Simulation summary

Task: estimate the r2SCAN meta-GGA result for near-interfacial oxygen vacancy in the SiO2/Si(001) system (5.9 Å into the amorphous SiO2 from interface 1, total charge 0, reaction: Si-Si + HCl → Si-Cl + H-Si) (remark: one path at one site in one model; may include a change elsewhere in the stack; not checked against measurements).
Answer: EIS − E(site⁰) − E(HCl, gas) 0.37 eV, TS energy referenced to the separated reactants, neutral site and gas-phase HCl 2.31 eV and energy of the final state with respect to the neutral site plus free HCl 0.79 eV

Task: estimate the r2SCAN meta-GGA result for a Zn atom (bonded to 4 O; 4.00 Å from the defect) at interstitial H (charge +1; as a hydroxyl; nearest metals In at 2.6 Å, In at 2.7 Å, In at 2.8 Å, In at 2.9 Å and Ga at 3.1 Å) in a-InGaZnO (In:Ga:Zn = 4:2:3) (remark: such values missed their lab check; a learned potential made the glass).
Answer: zinc-67 quadrupolar coupling C_Q 31.9 MHz and EFG asymmetry parameter η 0.75